{"compound": "GaAs", "space_group": "F-43m", "system": "under equibiaxial tensile strain in the (100) plane, relaxed along the normal", "method": "r²SCAN", "stored elastic energy when biaxially strained by 0.8% [meV atom⁻¹]": 1.1, "stored elastic energy when biaxially strained by 2% [meV atom⁻¹]": 6.7, "stored elastic energy when biaxially strained by 4% [meV atom⁻¹]": 25.6, "stored elastic energy when biaxially strained by 6% [meV atom⁻¹]": 55.0, "stored elastic energy when biaxially strained by 8% [meV atom⁻¹]": 93.2, "stored elastic energy when biaxially strained by 10% [meV atom⁻¹]": 138.7}